compound, case, functional, remark, result
a-InGaZnO4, "O atom (bonded to 1 In and 3 Zn; 2.74 Å from the defect) at interstitial H (charge -1; as H on metal; nearest metals In at 1.9 Å, In at 2.0 Å, Zn at 3.3 Å, Zn at 3.3 Å and Ga at 3.3 Å)", LAK on r2SCAN geometries, such values missed their lab check; a learned potential made the glass; usually not the lowest form at this charge, NQCC C_Q for ¹⁷O 1.63 MHz
amorphous In-Zn oxide (In:Zn = 1:1), "O atom (bonded to 2 In and 2 Zn; 3.18 Å from the defect) at an O vacancy holding two H (charge +2; as one H on metal and a hydroxyl; the missing O was bonded to 2 In and 1 Zn; nearest metals Zn at 1.9 Å, In at 2.0 Å, In at 2.3 Å, In at 3.2 Å and In at 3.4 Å)", r2SCAN, such values missed their lab check; a learned potential made the glass, NQCC C_Q for ¹⁷O -2.22 MHz; asymmetry parameter of the nuclear quadrupole interaction 0.74
amorphous In-Ga-Zn-O (In:Ga:Zn = 3:1:2), "O atom (bonded to 2 In and 2 Zn at 1.98 to 2.21 Å) (the higher in coupling of 2 such), defect-free, quenched sample 2", r2SCAN, "such values missed their lab check; a learned potential made the glass; the sign means little, as η is near 1", NQCC C_Q for ¹⁷O 1.99 MHz; asymmetry parameter of the nuclear quadrupole interaction 0.96
amorphous GaZnO_x (Ga/Zn = 2/1), "O atom (bonded to 3 Ga and 1 Zn at 1.85 to 2.28 Å), defect-free, quenched sample 1", HSE06 on r2SCAN geometries, such values missed their lab check; a learned potential made the glass, NQCC C_Q for ¹⁷O -3.70 MHz
amorphous Ga2O3, "O atom (bonded to 3 Ga at 1.85 to 1.86 Å), defect-free, quenched sample 4", r2SCAN with semicore states, such values missed their lab check; a learned potential made the glass, NQCC C_Q for ¹⁷O 5.88 MHz
amorphous In-Ga oxide (In:Ga = 3:1), "O atom (bonded to 4 In; 3.45 Å from the defect) at an O vacancy (charge 0; the missing O was bonded to 2 In and 2 Ga; nearest metals Ga at 1.8 Å, In at 1.9 Å, Ga at 2.2 Å, In at 2.7 Å and Ga at 3.3 Å)", r2SCAN, such values missed their lab check; a learned potential made the glass; it may ionize in a larger cell, NQCC C_Q for ¹⁷O -1.96 MHz; asymmetry parameter of the nuclear quadrupole interaction 0.56
amorphous In-Ga-Zn-O (In:Ga:Zn = 1:2:1), "O atom (bonded to 1 In and 2 Ga; 1.79 Å from the defect) at an O vacancy (charge +2; the missing O was bonded to 1 In and 2 Ga; nearest metals In at 1.8 Å, Ga at 1.9 Å, Ga at 2.2 Å, Ga at 3.5 Å and Zn at 3.7 Å)", r2SCAN, such values missed their lab check; a learned potential made the glass; includes a lasting rearrangement of the glass, NQCC C_Q for ¹⁷O 5.55 MHz; asymmetry parameter of the nuclear quadrupole interaction 0.31
amorphous In-Ga-Zn-O (In:Ga:Zn = 5:1:6), "O atom (bonded to 4 Zn; 3.29 Å from the defect) at an O vacancy (charge 0; the missing O was bonded to 2 In and 2 Zn; nearest metals In at 1.4 Å, Zn at 2.2 Å, Zn at 2.6 Å, Zn at 2.6 Å and In at 2.7 Å)", HSE06 on r2SCAN geometries, "such values missed their lab check; a learned potential made the glass; the sign means little, as η is near 1", NQCC C_Q for ¹⁷O -2.91 MHz